r2SCAN meta-GGA gives monoclinic Ca₅MgTe₄S₂ [C2/m] a D_calc of 3.867 g cm⁻³, an average nearest-neighbor distance of 2.914 Å, a unit-cell edge length a of 7.541 Å, a lattice parameter b of 12.94 Å, a unit cell dimension c of 7.546 Å and a cell angle beta (conventional cell) of 111.3 °. r2SCAN meta-GGA predicts that monoclinic Sn₂SbTe₃Se [C2] has a D_calc of 5.864 g cm⁻³, an average nearest-neighbor distance of 2.908 Å, a unit-cell edge length a of 14.66 Å, a lattice parameter b of 8.619 Å, a unit cell dimension c of 10.26 Å and a cell angle beta (conventional cell) of 134.2 °. HSE06 hybrid DFT predicts that orthorhombic BaCaAg₂TeSF₂ [Imm2] has a D_calc of 5.749 g cm⁻³, an average nearest-neighbor distance of 2.602 Å, a unit-cell edge length a of 5.981 Å, a lattice parameter b of 6.038 Å, a unit cell dimension c of 18.90 Å and an average distance between Te and its 4 nearest neighbours of 2.842 Å. r2SCAN+D3(BJ) gives orthorhombic TaNbWVS₈ [Pmm2] a D_calc of 5.656 g cm⁻³, an average nearest-neighbor distance of 2.410 Å, a unit-cell edge length a of 3.263 Å, a lattice parameter b of 12.20 Å, a unit cell dimension c of 5.644 Å and an average distance between Ta and its 6 nearest neighbours of 2.442 Å.